Calculated properties

At the r2SCAN level, double perovskite Ba₂IrLaO₆ in #148 shows a site magnetic moment (max.) of 0.87 Bohr magnetons, a spontaneous magnetization of 0.15 T, a magnitude of the spin polarisation of the Fermi-level density of states of 100 % and an energy of the lowest non-ferromagnetic order relative to the ferromagnetic state of 23 meV per magnetic atom.
At the DD-r2SCANH with spin-orbit coupling level, K₂O₄Sr in #122 shows an Eg^dir − Eg (DD-r2SCANH) of 0.09 eV.